We ran r2SCAN+D3(BJ) on InGaO2 in P3m1 and found that its E_form is -1.38 eV atom⁻¹. When CdBiP in I212121 is calculated with DFT (LDA), the density of states N(E) averaged over approximately EF ± 0.2 eV is 0.033 states/eV per atom. When ordered Sr2SnTe0.5Se2.5 in C2/m (on the lattice of Ca4Sn2TeSe5) is calculated with MACE-MPA-0 (machine-learned potential), the lowest optical phonon frequency at Γ (imaginary shown as negative) is 57.98 cm^-1. We ran PBEsol+DMFT on RuTa5 in Cmmm (+1.5% uniaxial strain along [100]) and found that its largest lasting magnetic moment of any d shell in the paramagnetic regime is 0.054 μ_B, its maximum short-time (τ = 0) d-shell moment is 1.514 μ_B and its quasiparticle mass renormalization is 1.013. When ordered Mg0.25Cd0.75Se0.75Te0.25 in P3m1 is calculated with MACE-MPA-0 (machine-learned potential), the C44 is 12.39 GPa, the Hill-averaged Poisson ratio is 0.339, the longitudinal wave speed cL in a polycrystal is 3.443 km/s, the transverse sound velocity vt of the polycrystalline aggregate is 1.700 km/s and the elastic Debye temperature θD is 180.7 K. When SnInAg10 in C2/m (+1.5% biaxial strain in the (001) plane) is calculated with DFT-PBEsol, the V/N is 17.6 Å^3/atom. We ran DFT-PBEsol on ordered Ga0.5In0.5As0.5Sb0.5 in P3m1 and found that its lowest optical phonon frequency at Γ (imaginary shown as negative) is 25.60 cm^-1. We ran DFT (r2SCAN) on ordered In0.5Al0.5Bi in Pmmn (on the lattice of InAlSb2) and found that its lowest optical phonon frequency at Γ (imaginary shown as negative) is 12.92 cm^-1. We ran PET-OMAD-S+D3(BJ) (machine-learned potential) on TeSe2 in C2 (-1.5% biaxial strain in the (010) plane) (remark: doubtful: it relaxed to a cell whose proportions differ from the given one's by over 8%) and found that its V/N is 23.9 Å^3/atom. When Sr2Ba2AsSbCl2 in P2/m is calculated with DFT (LDA), the calculated E_gap is 0.84 eV. When NiRh2Al in P4/mmm is calculated with optB88-vdW, the density of states N(E) averaged over approximately EF ± 0.4 eV is 0.984 states/eV per atom. We ran HSE12+SOC on Mg2YN in R-3m and found that its V/N is 19.3 Å^3/atom. We ran DFT (r2SCAN) on Ni3Nb2Mg in P4/mmm (-1.6% biaxial strain in the (001) plane) and found that its lowest optical phonon frequency at Γ (imaginary shown as negative) is 98.22 cm^-1. When Zn6CdSe7 in R3m is calculated with DFT (r2SCAN), the mh* (harmonic average over directions) is 0.442 m_e. We ran DFT (LDA) on ZnCsP in P63/mmc and found that its E_form is -0.45 eV atom⁻¹. We ran hybrid DFT (HSE06) on InAu2Ca in P4/mmm and found that its elastic Debye temperature θD is 177.8 K. We ran PET-OMAD-S (machine-learned potential) on In4CaSb2 in R-3m (remark: doubtful: the cell is unstable against strain in DFT) and found that its C11 is 47.91 GPa, its C12 is 40.18 GPa, its C13 is 30.69 GPa, its C33 is 57.69 GPa and its C44 is -18.88 GPa. When Ba3Sr4O7 in Immm is calculated with r2SCAN+SOC, the calculated minimum vertical band gap is 2.822 eV. When BaCsP in P4/nmm is calculated with DFT-PBEsol, the electron effective mass m* is 0.31 m_e. When ordered Sn0.5Si0.125Ge0.375 in P3m1 is calculated with DFT-PBEsol, the V/N is 28.1 Å^3/atom. We ran HISS+SOC on ordered PbS0.6Te0.4 in C2/m and found that its calculated minimum vertical band gap is 0.392 eV. When Y2C3N6 in C2/m (-3% biaxial strain in the (001) plane) is calculated with DFT-PBEsol, the E_strain is 12.52 meV atom⁻¹ and the avg. in-plane stress (+ = tension) is -5.628 GPa. When SnInCu6 in Fm-3m (on the lattice of Ag6InSn) is calculated with GAM, the calculated E_gap is 0.00 eV. When ordered Cs0.5Rb0.5NaS in P4mm is calculated with MS2, the E_form is -1.20 eV atom⁻¹. We ran rVV10 on Pb3O4 in P21/c (on the lattice of Sn3O4) and found that its average nearest-neighbour interatomic distance is 2.204 Å and its mean distance between the Pb site and its first-shell neighbors is 2.228 Å. We ran HSE06+D3 on Sc2CF2 in R-3m (+0.75% biaxial strain in the (0001) plane) and found that its calculated minimum vertical band gap is 2.459 eV, its E_strain is 1.270 meV atom⁻¹ and its avg. in-plane stress (+ = tension) is 2.323 GPa. When epsilon-SnAg3 in Pmmn (+1.5% uniaxial strain along [010]) is calculated with DFT (r2SCAN) (remark: without LO-TO splitting), the ω_max(Γ) is 153 cm^-1. We ran DFT (LDA) on PtHfSSe3 in P3m1 (+1.5% biaxial strain in the (0001) plane) and found that its calculated E_gap is 0.29 eV. When RuTi3CN in Imm2 is calculated with MACE-MPA-0 (machine-learned potential), the E_form is -0.76 eV atom⁻¹. When PtTi2 in I4/mmm is calculated with hybrid DFT (HSE06), the density of states N(E) averaged over approximately EF ± 0.2 eV is 0.421 states/eV per atom and the mean Fermi speed is 6.600 10⁵ m/s. We ran mTASK on Mg2LiTlSe4 in Cm and found that its mh* (harmonic average over directions) is 0.694 m_e. In the lab, ZnCu2SiS4 (Pmn21) shows a band gap of 2.94 eV (orthorhombic, wurtzite-derived). When ZnCu2SiS4 in Pmn21 is calculated with hybrid DFT (HSE06), the calculated E_gap is 2.71 eV.